{"formula": "Ge4NiPd2Pt", "sg": "Pm", "case": "biaxial ε∥ = -2.4%, (001) plane", "xc": "SevenNet-0 (machine-learned potential)", "volume [Å³/atom]": 15.7}